Calculated properties

DFT (PBEsol) predicts that Au2CuGa (space group P4/mmm) (on the lattice of Pt2CuGa) has a calculated band gap of 0.0 eV. DD-r2SCANH predicts that AgO6ScSr2 (space group Fm-3m, #225) has a calculated band gap of 1.6 eV. DD-r2SCANH gives C6F4I2 (space group P21/c, #14) (+2% biaxial strain in (001), no Poisson relaxation) a calculated band gap of 5.7 eV. HSE06 hybrid DFT gives InPd2Zr (space group Fm-3m, #225) a calculated band gap of 0.0 eV. When it is measured, the band gap is 0 eV (Heusler, a metal, no gap).